First-principles data

TiNbSnB (space group No. 187) / DFT (r2SCAN) / resistivity times mean free path along worst axis 67.1 ×10⁻¹⁶ Ω m²